DFT results

With DFT-PBE, we obtain for ordered Zn0.75Cd0.25Te (P6_3mc) (remark: doubtful: it includes the strain energy of another functional's geometry) an energy of mixing ΔE_mix (reference states: CdTe and ZnTe, both in space group P63mc) of 3.945 meV atom⁻¹. With DFT-PBE, we obtain for ordered Zn0.5Cd0.5Te (Pmc2_1) (remark: doubtful: it includes the strain energy of another functional's geometry) an energy of mixing ΔE_mix (reference states: CdTe and ZnTe, both in space group P63mc) of 4.526 meV atom⁻¹.